Calculated properties

1. CuMnGaSe3 (space group I-42d), double counting: following, bands: r2scan, kelvin: 600: r2SCAN+DMFT at 600 K, paramagnetic largest dynamically screened local magnetic moment along a single axis in the paramagnetic phase (DMFT) 4.78 Bohr magnetons, max. local √⟨m_z²⟩ (DMFT) 4.80 Bohr magnetons
2. Mg2MnF6 (space group P42/mnm), double counting: following, bands: r2scan, kelvin: 600: r2SCAN+DMFT at 600 K, paramagnetic largest dynamically screened local magnetic moment along a single axis in the paramagnetic phase (DMFT) 4.93 Bohr magnetons, max. local √⟨m_z²⟩ (DMFT) 4.93 Bohr magnetons